DFT results

Formula & Space group & Case & experiment & Method & Remark & Result \\
\hline
Zn$_{5}$CdTe$_{6}$ & P31m & - & - & PBEsol & - & electron effective mass m* 0.08 m_e \\
C4 Ca1 N4 S4 Sr1 & C2, #5 & - & - & PBEsol & - & wavenumber of the lowest-lying optical phonon at the Brillouin zone centre (negative if imaginary) 50.52 cm^-1; mean clamped-ion dielectric constant 3.735; n$_{∞}$ (orientational average) 1.933 \\
PdNiAuIn & Pmmm & biaxially strained by -1% in the (001) plane & - & OFR2 & - & average volume per atom 15.2 Å3/atom \\
Ge3N2O3 & Cmcm & - & - & r2SCAN & - & ΔH$_{f}$ -0.89 eV per atom \\
Au$_{2}$InAlSe$_{4}$ & I$\bar{4}$ & - & - & r2SCAN & - & average volume per atom 25.9 Å3/atom \\
wurtzite AlAs & P6$_{3}$mc & 1 GPa & AlAs (F-43m) at ambient pressure: smallest direct gap 2.9 eV (300 K) & HSE03 & - & calculated direct band gap 2.393 eV \\
WC-type RuB & - & - & - & PBEsol+DMFT & - & largest lasting magnetic moment of any d shell in the paramagnetic regime 0.066 Bohr magnetons; largest instantaneous d-shell magnetic moment 1.507 Bohr magnetons; effective mass enhancement 1.131 \\
Ta$_{3}$Cr & P4/mmm & biaxially strained by +2% in the (100) plane, cell otherwise fixed & - & PBEsol & - & wavenumber of the lowest-lying optical phonon at the Brillouin zone centre (negative if imaginary) 86.69 cm^-1 \\
La5LuIn2N2 & I4/mmm & - & - & HISS & - & DOS near E$_{F}$ (about ±0.2 eV) 0.381 states/eV per atom \\
BiSbSeTe2 & C2/m & - & - & r2SCAN+D3(BJ) & without LO-TO splitting & highest-frequency Γ mode without LO–TO splitting 171 cm^-1 \\
Sc$_{3}$ZnAl$_{3}$Ge$_{2}$ & P$\bar{6}$2m & - & - & AM05 & - & DOS near E$_{F}$ (about ±0.2 eV) 0.504 states/eV per atom \\
Rb$_{3}$Cd$_{2}$Cl$_{7}$ & I4/mmm & - & - & optB88-vdW & without LO-TO splitting & highest-frequency Γ mode without LO–TO splitting 247 cm^-1 \\
FeNi$_{3}$Al$_{4}$ & P4/mmm & biaxially strained by -2.4% in the (100) plane & - & SCAN+rVV10 & - & DOS near E$_{F}$ (about ±0.2 eV) 0.485 states/eV per atom; strain-induced change in total energy 7.498 meV atom⁻¹; average in-plane stress (tensile positive) -5.109 GPa \\
KLaSe$_{2}$ & P$\bar{3}$m1 & - & - & PBEsol & - & Debye temperature from elastic wave velocities 206.9 K \\
Al3GaSiO8 & Cm & - & - & PBEsol & - & static k value 9.4 \\
KTlPb$_{2}$Br$_{6}$ & R3 & - & - & PBEsol & - & electron effective mass m* 0.70 m_e \\